At the r2SCAN with semicore states level, a Ga atom (bonded to 4 O at 1.84 to 1.90 Å) in amorphous Ga-Zn-O with Ga:Zn = 2:1 (quenched structure 8, no defects) (remark: such values missed their lab check; a learned potential made the glass) shows a ⁷¹Ga C_Q of 21.3 MHz. At the HSE06 on r2SCAN geometries level, a Ga atom (bonded to 4 O; 3.60 Å from the defect) at an O vacancy holding two H (charge +2; as one H on metal and a hydroxyl; the missing O was bonded to 2 Ga and 1 Zn; nearest metals Ga at 1.7 Å, Zn at 2.0 Å, Ga at 2.9 Å, Zn at 3.0 Å and Ga at 3.3 Å) in amorphous Ga-Zn oxide (Ga:Zn = 1:5) (remark: such values missed their lab check; a learned potential made the glass) shows a ⁷¹Ga C_Q of -11.0 MHz. According to HSE06 on r2SCAN geometries, a Ga atom (bonded to 5 O; 2.93 Å from the defect) at an O vacancy holding one H (charge -1; as H on metal; the missing O was bonded to 3 Ga; nearest metals Ga at 1.9 Å, Ga at 2.2 Å, Ga at 2.5 Å, Ga at 2.5 Å and Ga at 2.9 Å) in amorphous In-Ga-O with In:Ga = 1:2 (remark: such values missed their lab check; a learned potential made the glass; metals trap two of the electrons, and in HSE06 such forms are almost never as stable as charge +1; includes a lasting rearrangement of the glass) has a ⁷¹Ga C_Q of 12.3 MHz. According to DFT-r2SCAN, a Ga atom (bonded to 4 O; 3.20 Å from the defect) at an O vacancy with one H 2.2 Å away (charge -1; as H on metal; the missing O was bonded to 1 In and 3 Zn; the metals nearest to the vacant site are Zn at 1.5 Å, In at 1.9 Å, Zn at 2.4 Å, Zn at 2.5 Å and Zn at 3.7 Å) in amorphous In-Ga-Zn-O (In:Ga:Zn = 2:1:2) (remark: such values missed their lab check; a learned potential made the glass; metals trap two of the electrons, and in HSE06 such forms are almost never as stable as charge +1; the sign means little, as η is near 1) has a ⁷¹Ga C_Q of 18.4 MHz and an electric-field-gradient (EFG) asymmetry η of 0.95. According to DFT-r2SCAN, a Ga atom (bonded to 4 O and 1 H; to 4 O without the defect; 1.76 Å from the defect) at an O vacancy holding two H (charge +2; as one H on metal and a hydroxyl; the missing O was bonded to 2 In and 2 Ga; nearest metals Ga at 1.8 Å, Ga at 1.9 Å, In at 2.7 Å, In at 3.2 Å and Ga at 3.5 Å) in amorphous In-Ga-O with In:Ga = 2:1 (remark: such values missed their lab check; a learned potential made the glass; includes a lasting rearrangement of the glass) has a ⁷¹Ga C_Q of 14.7 MHz and an electric-field-gradient (EFG) asymmetry η of 0.13. According to LAK on r2SCAN geometries, a Ga atom (neighbours O at 1.84, 1.88 and 1.88 Å; H at 1.54 Å; nearest metal Ga at 2.96 Å; 1.54 Å from the defect) at an O vacancy holding one H (charge -1; as H on metal; the missing O was bonded to 1 In and 2 Ga; nearest metals Ga at 1.7 Å, In at 1.8 Å, Ga at 2.1 Å, Ga at 3.0 Å and Ga at 3.5 Å) in amorphous In-Ga-Zn oxide (In:Ga:Zn = 2:3:1) (remark: such values missed their lab check; a learned potential made the glass; the structure isn't a minimum in HSE06; metals trap two of the electrons, and in HSE06 such forms are almost never as stable as charge +1; includes a lasting rearrangement of the glass) has a ⁷¹Ga C_Q of 24.5 MHz and an electric-field-gradient (EFG) asymmetry η of 0.71. At the HSE06 on r2SCAN geometries level, a Ga atom (with a share of the trapped electrons; neighbours O at 1.91, 1.91 and 2.05 Å; nearest metal Ga at 2.47 Å; 2.55 Å from the defect) at interstitial H (charge -1; as a hydroxyl; nearest metals Ga at 2.3 Å, Zn at 2.4 Å, Ga at 2.6 Å, Ga at 3.1 Å and Zn at 3.2 Å) in amorphous Ga-Zn-O with Ga:Zn = 5:1 (remark: such values missed their lab check; a learned potential made the glass; metals trap two of the electrons) shows a ⁷¹Ga C_Q of -32.9 MHz and an electric-field-gradient (EFG) asymmetry η of 0.38. According to HSE06 on r2SCAN geometries, a Ga atom (bonded to 4 O; 3.51 Å from the defect) at an O vacancy holding one H (charge -1; as H on metal; the missing O was bonded to 1 In, 1 Ga and 2 Zn; nearest metals In at 1.7 Å, Zn at 2.1 Å, Zn at 2.2 Å, Ga at 2.6 Å and Ga at 3.5 Å) in amorphous In-Ga-Zn-O (In:Ga:Zn = 1:1:2) (remark: such values missed their lab check; a learned potential made the glass; metals trap two of the electrons, and in HSE06 such forms are almost never as stable as charge +1) has a ⁷¹Ga C_Q of 25.8 MHz. At the LAK on r2SCAN geometries level, a Ga atom (bonded to 4 O at 1.82 to 1.90 Å) (the 2nd highest in coupling of 3 such) in amorphous In-Ga-O with In:Ga = 1:5 (quenched structure 8, no defects) (remark: such values missed their lab check; a learned potential made the glass) shows a ⁷¹Ga C_Q of 20.0 MHz. At the LAK on r2SCAN geometries level, a Ga atom (bonded to 4 O at 1.82 to 1.86 Å) (the higher in coupling of 2 such) in am-Ga₂O₃ (quenched structure 8, no defects) (remark: such values missed their lab check; a learned potential made the glass) shows a ⁷¹Ga C_Q of -11.5 MHz. At the HSE06 on r2SCAN geometries level, a Ga atom (bonded to 4 O; 3.36 Å from the defect) at interstitial H (charge +1; as a hydroxyl; nearest metals Zn at 2.5 Å, In at 2.7 Å, In at 2.8 Å, In at 2.8 Å and In at 3.4 Å) in amorphous In-Ga-Zn-O (In:Ga:Zn = 10:1:1) (remark: such values missed their lab check; a learned potential made the glass) shows a ⁷¹Ga C_Q of 19.7 MHz. According to DFT-r2SCAN, a Ga atom (bonded to 4 O; 3.40 Å from the defect) at interstitial H (charge -1; as H on metal; nearest metals In at 1.8 Å, In at 2.2 Å, In at 2.5 Å, Ga at 3.0 Å and Ga at 3.2 Å) in amorphous In-Ga-O with In:Ga = 1:1 (remark: such values missed their lab check; a learned potential made the glass; usually not the lowest form at this charge) has a ⁷¹Ga C_Q of 14.5 MHz and an electric-field-gradient (EFG) asymmetry η of 0.57. At the DFT-r2SCAN level, a Ga atom (bonded to 4 O; 3.21 Å from the defect) at an O vacancy holding one H (charge +1; as H on metal; the missing O was bonded to 2 In, 1 Ga and 1 Zn; nearest metals Ga at 1.7 Å, In at 2.2 Å, In at 2.5 Å, Zn at 2.5 Å and Ga at 3.2 Å) in amorphous In-Ga-Zn-O (In:Ga:Zn = 2:1:3) (remark: such values missed their lab check; a learned potential made the glass) shows a ⁷¹Ga C_Q of 16.9 MHz and an electric-field-gradient (EFG) asymmetry η of 0.84. According to DFT-r2SCAN, a Ga atom (bonded to 4 O; 2.59 Å from the defect) at interstitial H (charge +1; as a hydroxyl; nearest metals Zn at 2.4 Å, Zn at 2.4 Å, Zn at 2.5 Å, Ga at 2.6 Å and Zn at 2.6 Å) in amorphous In-Ga-Zn oxide (In:Ga:Zn = 1:3:6) (remark: such values missed their lab check; a learned potential made the glass; the sign means little, as η is near 1) has a ⁷¹Ga C_Q of 10.6 MHz and an electric-field-gradient (EFG) asymmetry η of 0.96. At the HSE06 on r2SCAN geometries level, a Ga atom (bonded to 4 O; 3.98 Å from the defect) at an O vacancy with one H 3.7 Å away (charge -1; as H on metal; the missing O was bonded to 2 In and 1 Ga; the metals nearest to the vacant site are In at 2.0 Å, In at 2.0 Å, In at 3.4 Å, In at 3.4 Å and In at 3.5 Å) in amorphous In-Ga oxide (In:Ga = 3:1) (remark: such values missed their lab check; a learned potential made the glass; metals trap two of the electrons, and in HSE06 such forms are almost never as stable as charge +1) shows a ⁷¹Ga C_Q of 15.4 MHz. According to HSE06 on r2SCAN geometries, a Ga atom (bonded to 5 O; to 4 O without the defect; 3.27 Å from the defect) at an O vacancy (charge +2; the missing O was bonded to 4 Zn; nearest metals Zn at 2.0 Å, Zn at 2.1 Å, Zn at 2.1 Å, Zn at 2.3 Å and Ga at 3.3 Å) in amorphous In-Ga-Zn oxide (In:Ga:Zn = 5:1:6) (remark: such values missed their lab check; a learned potential made the glass) has a ⁷¹Ga C_Q of -16.2 MHz. At the LAK on r2SCAN geometries level, a Ga atom (bonded to 4 O at 1.82 to 1.89 Å) (the higher in coupling of 2 such) in amorphous In-Ga-Zn oxide (In:Ga:Zn = 3:2:1) (defect-free, quenched sample 7) (remark: such values missed their lab check; a learned potential made the glass) shows a ⁷¹Ga C_Q of 18.7 MHz. According to DFT-r2SCAN, a Ga atom (bonded to 4 O; 3.42 Å from the defect) at interstitial H (charge -1; as H on metal; nearest metals In at 1.9 Å, Ga at 1.9 Å, Zn at 2.0 Å, Ga at 3.1 Å and Ga at 3.3 Å) in amorphous In-Ga-Zn-O (In:Ga:Zn = 1:3:2) (remark: such values missed their lab check; a learned potential made the glass; usually not the lowest form at this charge) has a ⁷¹Ga C_Q of -17.1 MHz and an electric-field-gradient (EFG) asymmetry η of 0.56. At the r2SCAN with semicore states level, a Ga atom (bonded to 4 O at 1.83 to 1.91 Å) in amorphous Ga-Zn oxide (Ga:Zn = 1:1) (defect-free, quenched sample 5) (remark: such values missed their lab check; a learned potential made the glass) shows a ⁷¹Ga C_Q of 18.7 MHz. At the HSE06 on r2SCAN geometries level, a Ga atom (bonded to 4 O; 3.34 Å from the defect) at an O vacancy holding one H (charge +1; as H on metal; the missing O was bonded to 1 Ga and 3 Zn; nearest metals Ga at 1.8 Å, Zn at 2.3 Å, Zn at 2.4 Å, Zn at 2.5 Å and Zn at 3.6 Å) in amorphous Ga-Zn-O with Ga:Zn = 1:2 (remark: such values missed their lab check; a learned potential made the glass) shows a ⁷¹Ga C_Q of 24.3 MHz. At the LAK on r2SCAN geometries level, a Ga atom (bonded to 4 O; 3.99 Å from the defect) at an O vacancy holding one H (charge +1; as H on metal; the missing O was bonded to 1 In and 2 Ga; nearest metals Ga at 1.8 Å, Ga at 1.9 Å, In at 2.4 Å, Ga at 3.2 Å and Ga at 3.5 Å) in amorphous In-Ga-Zn oxide (In:Ga:Zn = 1:4:1) (remark: such values missed their lab check; a learned potential made the glass) shows a ⁷¹Ga C_Q of 14.9 MHz.